We ran DFT-PBEsol on interstitial hydrogen (H(i)) diffusion in fcc silver (path: the lowest for long-range travel) (remark: a rival form or path lies close; this method missed its lab check) and found that its E_m(ΔV/V_0 = -1.5%, hydrostatic strain) is 0.257 eV, its E_m(ΔV/V_0 = +1.5%, hydrostatic strain) is 0.216 eV, its minimum hopping barrier among orientations at ε_biaxial = -2% in the (111) plane is 0.249 eV, its minimum hopping barrier among orientations at ε_biaxial = +2% in the (111) plane is 0.175 eV, its diffusion barrier for the most favourable orientation under uniaxial [100] loading, strain -1% is 0.239 eV and its diffusion barrier for the most favourable orientation under uniaxial [100] loading, strain +1% is 0.234 eV.

When an O atom (bonded to 3 Hf at 2.02 to 2.17 Å; 4.4 Å into the monoclinic HfO2(010) from the electrode's outer plane) in a stack of monoclinic HfO2(010) between Mo(110) electrodes is calculated with PBEsol ΔSCF on r2SCAN geometries (remark: atoms' shifts narrowly missed their lab check; one small model of the interface; the oxide's binding energies are probably too high), the O 1s core-level binding energy referenced to E_F and calibrated against one experimental peak is 530.87 eV.

We ran DFT-r2SCAN on AlAu2 [Pnma] (r2SCAN structure, axes b < a < c) and found that its ρ₀λ product along a (constant mean free path approximation) is 14.4 ×10⁻¹⁶ Ω m², its ρ₀λ product along b (constant mean free path approximation) is 11.8 ×10⁻¹⁶ Ω m², its c-axis ρ₀λ figure of merit in the constant-mean-free-path approximation is 21.7 ×10⁻¹⁶ Ω m² and its ratio λ/⟨σ⟩ of mean free path to direction-averaged conductivity (constant λ) is 15.0 ×10⁻¹⁶ Ω m².

We ran rev-vdW-DF2 on CCN adsorbed on Al/Ni-terminated NiAl(110) and found that its shortest C–Ni bond length between adsorbate and surface is 1.97 Å, its shortest C–Al bond length between adsorbate and surface is 2.13 Å, its d(C–C) in the adsorbate is 1.41 Å and its C–N bond length in the adsorbate is 1.18 Å.

We ran LAK on r2SCAN geometries on a Zn atom (bonded to 5 O; to 4 O without the defect; 3.47 Å from the defect) at an O vacancy holding one H (charge +1; as H on metal; the missing O was bonded to 1 In and 2 Ga; nearest metals Ga at 1.8 Å, Ga at 2.0 Å, In at 2.5 Å, In at 3.2 Å and Zn at 3.2 Å) in InGaZnO4 quenched into the amorphous state at 270 K ps⁻¹ (remark: such values missed their lab check; a learned potential made the glass; includes a lasting rearrangement of the glass) and found that its C_Q(⁶⁷Zn) is -17.6 MHz.

We ran transition-state theory on ωB97M-V//r2SCAN+rVV10 on MoO2Cl2 adsorbed on a full inhibitor layer of pyridine (bound by pyridine → pyridine*; 0.9 per nm²) on non-crystalline Al2O3 with 7.2 surface OH groups per square nanometer (1.11 nm² cell, gas at 10 Pa) (remark: not checked against measurements; one patch of a glass that a learned potential made; the slab has a lower form; with estimated vibrations) and found that its log10 θ_mol,eq (fractional, non-reactive) at 400 °C is -0.6.

We ran B2GP-PLYP-D3(BJ)//ωB97X-D3(BJ) on H⁻ production by DEA to gas-phase SbH2(NCO) with SbH(NCO) as the neutral fragment (remark: not checked against measurements) and found that its thermodynamic threshold energy at 0 K is 2.11 eV.

When the aqueous cleavage of the Si-Si bond of Si(SiH3)2F-SiH3 (a cluster model of silicon) by water (3 further explicit waters, in pure water, associative path) is calculated with B3LYP-D4/C-PCM (remark: this method missed its lab check), the Gibbs free energy increase at 25 °C between the two points that define the ωB97M-V barrier is 113.1 kJ mol⁻¹.

We ran r2SCAN ΔSCF on r2SCAN+rVV10 geometries on a C atom (bonded to 3 H and N; C-N 1.45 Å; one of 2 alike) of intact adsorbed SiMe2(NMe2)2 on (0001) face of ruthenium with 25% of its hcp hollows filled by oxygen in a 2×2 superstructure (coverage 0.99 per nm²) (remark: not checked against measurements; the hole is probably overscreened in this small cell) and found that its C 1s core-level shift relative to C bonded to 3 H and N in gas-phase SiMe2(NMe2)2 after adding the work function of the adsorbate-free surface is -0.16 eV and its final-state (screening) part of the C 1s shift (relative to C bonded to 3 H and N in gaseous SiMe2(NMe2)2, after adding the adsorbate-free surface's work function) is -1.72 eV.

We ran r2SCAN+rVV10 on the reaction N-H* + AlMe2(OiPr) → N-AlMe2* + iPrOH (AlMe2(OiPr) = isopropoxodimethylaluminium) on amorphous Si3N4 with 4.3 NH2 and 4.3 NH per nm² (1.16 nm² cell) (remark: this method missed its lab check on barriers; a lower path may exist; its edge-sharing tetrahedra may be unusually reactive; one patch of a glass that a learned potential made; the slab has a lower form) and found that its activation energy from the adsorbed state is 0.66 eV and its transition-state level, with the zero of energy at the separated reactants is -1.32 eV.

When O-deficient site (V_O) with added F close to the a-SiO2/a-InGaZnO4 interface (2.2 Å into the amorphous InGaZnO4 from interface 2) is calculated with DFT-r2SCAN (remark: one site in one model; not checked against measurements), the energy released on binding a free F atom, with the defect in charge state +1 both before and after is 5.73 eV.

We ran transition-state theory on HSE06-D3(BJ)//r2SCAN+rVV10 on H2 adsorbed on amorphous Ta2O5 with 4.7 OH per nm², carrying the product of MoCl5 → MoCl4* + Cl* (with one of the surface's O pulled off it and onto the Mo in the product's settled form) (1.27 nm² cell) (remark: not checked against measurements; one patch of a glass that a learned potential made; the precursor's own reaction is doubtful; the reference surface relaxed to a lower form; the slab has a lower form) and found that its Arrhenius activation energy for molecular desorption (250 °C) is 0.05 eV, its log10 of the molecular desorption rate constant in s⁻¹ at 150 °C is 12.1, its log10 of the molecular desorption rate constant in s⁻¹ at 250 °C is 12.2, its log10 of the molecular desorption rate constant in s⁻¹ at 350 °C is 12.2 and its log10 of the molecular desorption rate constant in s⁻¹ at 450 °C is 12.3.

When the gas-phase ligand exchange MoO2Cl2 + Al(C2H5)3 → MoO2(C2H5)Cl + Al(C2H5)2Cl is calculated with ωB97X-D3(BJ), the ΔS of reaction at 1 bar and 298 K is 12.6 J/(mol K) and the zero-point vibrational energy contribution to the heat of reaction is 1.7 kJ mol⁻¹.

When the reaction O-H* + Ru(dmpd)2 → O-Ru(dmpd)* + Hdmpd (Ru(dmpd)2 = bis(2,4-dimethylpentadienyl)ruthenium) on SiOCH model surface of methylated a-SiO2 (2.8 Si-CH3/nm², 1.4 OH/nm²) (1.45 nm² cell, gas at 10 Pa) is calculated with transition-state theory on r2SCAN+rVV10 (remark: this method missed its lab check on sticking probabilities; one patch of a glass that a learned potential made; the saddle may be that of another motion; the slab may have a lower form), the log10 of the net rate per site in s⁻¹ at 150 °C, for this reaction in the absence of competing ones is -6.6, the log10 of the net rate per site in s⁻¹ at 250 °C, for this reaction in the absence of competing ones is -5.3, the log10 of the net rate per site in s⁻¹ at 350 °C, for this reaction in the absence of competing ones is -4.6 and the log10 of the net rate per site in s⁻¹ at 450 °C, for this reaction in the absence of competing ones is -4.0.

We ran scalar-relativistic r2SCAN on a pair of neutral O and Fe atoms in vacuum (lowest electronic state found, spin-unrestricted) and found that its N_α − N_β at R = 0.9 Å is 0.00, its N_α − N_β at R = 1 Å is 0.00, its N_α − N_β at R = 1.1 Å is 4, its N_α − N_β at R = 1.2 Å is 4, its N_α − N_β at R = 1.3 Å is 4 and its N_α − N_β at R = 1.4 Å is 4.

We ran DFT-r2SCAN on a freestanding nanowire (growth direction [100], diameter 1.05 nm) of nickel disilicide [Fm-3m] (36 atoms per repeat, as Ni12Si24, 300 K, current along the wire) (remark: not checked against measurements) and found that its ballistic conductance is 4.89 G₀, its ballistic conductance per unit area is 0.436 ×10¹⁵ S/m², its ballistic conductance per unit area relative to bulk is 0.835 and its σ/σ_bulk in the constant relaxation time approximation with τ = τ_bulk is 0.552.

When a free-standing (-101) film of 8 cation layers cut from monoclinic (P21/c) Hf0.5Zr0.5O2 (Hf and Zr in alternate planes, with 1 H2O taken up on each face per 35 Å² cell) is calculated with one-shot HSE06 on r2SCAN+rVV10 orbitals and geometries (remark: not checked against measurements; sensitive to the arrangement of H), the ionisation energy minus that of the adsorbate-free film (taken from the bulk valence band edge, mean of both sides) is 0.26 eV.

We ran r2SCAN + transition-state theory with r2SCAN vibrations on calcium disilicide [R-3m] (stoichiometric crystal) (remark: this method missed its lab check on diffusion in compounds; a lower path may exist) and found that its local Arrhenius slope −k_B ∂ln D/∂(1/T) at 300 °C for net-transport, non-tracer D of whole formula units within the basal plane is 2.21 eV, its common logarithm of the basal-plane net-transport diffusivity (not the tracer value) of whole formula units in cm²/s at 100 °C is -29.8, its common logarithm of the basal-plane net-transport diffusivity (not the tracer value) of whole formula units in cm²/s at 300 °C is -19.4, its common logarithm of the basal-plane net-transport diffusivity (not the tracer value) of whole formula units in cm²/s at 400 °C is -16.5, its pre-exponential factor of the net-transport (non-tracer) diffusion coefficient of whole formula units in the basal plane is 1 cm²/s and its ΔV* of the net-transport diffusivity of whole formula units (not tracer), in the basal plane is 0.88 atomic volumes.

When the step from cyclo[C(CH)CHCHCHCH]* and O* (initial state) to cyclo[C(C)CHCHCHCH]* and OH* (final state) on the Rh(211) facet is calculated with r2SCAN+rVV10//rev-vdW-DF2 (remark: not checked against measurements; the slab's lower magnetic state isn't used), the ΔE of reaction with adsorbates at infinite separation is -0.60 eV.

When gaseous ZnH(NiPr2) (name: (diisopropylamido)hydridozinc) is calculated with ωB97M-V//ωB97X-D3(BJ) (remark: not checked against measurements; the ion is at best metastable), the adiabatic electron affinity EA_ad is -0.38 eV and the vertical photodetachment energy of the anion is 0.64 eV.

We ran r2SCAN-D4//ωB97X-D3(BJ) on the gas-phase dissociative ionization e⁻ + InH3(NHMe2) → InH2(NHMe2)⁺ + H + 2 e⁻ (remark: not checked against measurements) and found that its thermodynamic threshold energy at 0 K is 8.61 eV.

When the NH3-aided aqueous reaction of water with the SiGe model cluster Si(GeH3)(OH)2-GeH3 that breaks the Si–Ge bond (3 further explicit waters, etchant at 1 mol/L, associative path) is calculated with PBE0-D3(BJ)/SMD//B3LYP-D4 (remark: this method missed its lab check), the complexation free energy at 25 °C (reactant complex minus separated reactants) is 2.3 kJ mol⁻¹, the relative free energy ΔG of the adduct IM1 at 25 °C (separated reactants taken as zero) is 57.2 kJ mol⁻¹, the ΔG of the second intermediate vs. separated reactants (bond broken, new group bound to the center, 25 °C) is -2.0 kJ mol⁻¹, the G_rel of the 3rd TS (H transfer, T = 25 °C, zero at separated reactants) is 12.0 kJ mol⁻¹ and the Gibbs energy ΔG of the post-reactive complex relative to the reactants at infinite separation (25 °C) is -70.2 kJ mol⁻¹.

When lone Re atom on a substrate-free pristine 1T-PtS2 single layer (at its deepest site) is calculated with r2SCAN+rVV10, the out-of-plane distance from the centre plane of the sheet is 0.53 Å, the net Bader charge of Re is 1.22 e, the Hirshfeld moment on Re is 0.47 Bohr magnetons, the net spin magnetization is 1 Bohr magnetons, the shortest Re-S distance is 2.21 Å and the shortest Re-Pt distance is 2.54 Å.

When the band of the symmetric Si-Cl stretch of Cl bonded to Si (mixed with the motion of the slab's own bonds; Si-Si stretch of Si bonded to three Cl and Si; one mode per cell) at the reacting site after the step Si-H* + SiCl4 → Si-SiCl3* + HCl on H-passivated Si(100)-2×1 surface made up of H–Si–Si–H dimers (1.2 nm² cell) is calculated with rev-vdW-DF2 (remark: the product may have lower forms; less sure, as it couples to atoms that were held), the harmonic frequency ω is 375 cm⁻¹.

When the gas-phase dissociative electron attachment e⁻ + PtBr(CO)2 → PtBr(CO)⁻ + CO is calculated with PBE0-D3(BJ)//ωB97X-D3(BJ) (remark: not checked against measurements), the thermodynamic threshold energy at 0 K is -2.30 eV.

When ruthenium in an interstitial position (Ru(i)) in monoclinic zirconia [P21/c] (in the lowest form on its migration path) is calculated with DFT-r2SCAN (remark: a rival form or path lies close; an unsure charge correction; not checked against measurements), the ΔV_rel (q = +4, E_F = E_V) is 9.0 Å3 and the relaxation volume in charge state +4 with the Fermi level at the conduction band minimum is 9.5 Å3.

When an Al atom (bonded to 4 N at 1.83 to 2.29 Å; 2.7 Å from the defect's centre; 1.7 Å into the Al0.25Ga0.75N from the interface at the N face (000-1) of GaN) at an N vacancy (charge +3; 0.9 Å into the GaN from the interface at the N face (000-1) of GaN) in a stack of pseudomorphic Al0.25Ga0.75N/GaN(0001) is calculated with r2SCAN ΔSCF on HSE06 geometries (remark: atoms' shifts narrowly missed their lab check; one small model of the interface; the alloy is an ordered stand-in; the frozen core made Al's shifts 12% off in test molecules), the Al 2p BE shift (reference: mean line position inside defect-free Al0.25Ga0.75N) is 1.53 eV.

We ran DFT-HSE06 on a substitutional zirconium impurity at the hafnium site (Zr(Hf)) in monoclinic hafnium oxide (charge -1, spin 1/2, about C1 symmetry, nucleus: Hf with 7 O at 2.05 to 2.25 Å, 5.77 Å from the atom with the most spin) (remark: hardly checked against measurements for such a metal; the orbital term is left out, and may be large; the isotropic part lacks core polarization) and found that its principal component of A(¹⁷⁷Hf) with the smallest absolute value is 8.20 MHz, its ¹⁷⁷Hf A-tensor eigenvalue of intermediate magnitude is 8.76 MHz and its largest-magnitude principal value of the ¹⁷⁷Hf hyperfine tensor is 9.00 MHz.

When t-HfO2:Al (P42/nmc) with 6.25% Al on the cation sublattice and 1.56% charge-compensating V_O on the O sublattice (clamped to the polar phase's (001) plane at +1% biaxial strain, in its own lowest orientation, one quasi-random Hf30Al2O63 cell) is calculated with HSE06 on r2SCAN+rVV10 geometries (remark: not checked against measurements; the tetragonal cell is distorted, and is tetragonal only on average), the calculated E_g (counting any defect levels) is 5.9 eV.

When a Zn atom (with a share of the trapped electrons; neighbours O at 1.95, 2.02 and 2.27 Å; nearest metal In at 2.60 Å; 3.53 Å from the defect) at interstitial H (charge -1; as a hydroxyl; nearest metals Zn at 2.4 Å, Zn at 2.5 Å, Zn at 2.6 Å, Ga at 2.6 Å and Zn at 3.0 Å) in amorphous In-Ga-Zn oxide (In:Ga:Zn = 1:3:6) is calculated with LAK on r2SCAN geometries (remark: such values missed their lab check; a learned potential made the glass; metals trap two of the electrons, and in HSE06 such forms are almost never as stable as charge +1; includes a lasting rearrangement of the glass; the sign means little, as η is near 1), the C_Q(⁶⁷Zn) is -25.0 MHz and the quadrupolar asymmetry parameter η_Q is 0.95.

When Ce-substituted Pca2₁ Hf0.5Zr0.5O2, 9.38% of cation sites (stress-free, one quasi-random Zr15Hf14Ce3O64 cell, uniform polarization reversal with oxygen crossing the cation planes, through Pbcm) is calculated with DFT-r2SCAN (remark: not checked against measurements), the ferroelectric switching barrier is 157.5 meV per formula unit, the energy of the switched state relative to the initial state, with the dopant sites unchanged is 0.1 meV per formula unit and the P_s = ΔP/2 along the c axis is 71.1 μC/cm².

When the aqueous-phase conversion of [Al(H2O)6]³⁺ to [Al(H2P2O7)(H2O)5]⁺ by uptake of H2P2O7²⁻ and loss of H2O (ligand, in any protonation state: pyrophosphate) is calculated with r2SCAN-D4/SMD//B3LYP-D4 with 12 explicit outer waters (remark: the same calculation in ωB97M-V/SMD missed its lab check; the method's mean absolute error on like measurements is 1.9 log units), the log₁₀ K_bind (25 °C) is 3.0.